Within DFT (PBEsol), the band of the O-H stretch of hydrogen-bonded OH bonded to Si (one mode per cell) at the reacting site before the step Y-O-H* + HfCl4 → Y-O-HfCl3* + HCl (earlier: YCp3 binds at O-H and loses Cp as CpH, then H2O replaces the grafted group's Cp with OH, releasing CpH (twice)) on α-cristobalite SiO₂(101) surface with 4.9 single silanol groups per nm² (lateral cell size 1.6 nm²) (remark: not checked against measurements; one OH had gained or lost an atom beforehand, which the equation doesn't show; rough, from few k-points) is found to have a per-cell infrared absorption intensity summed over x and y in the surface plane of 830 km/mol.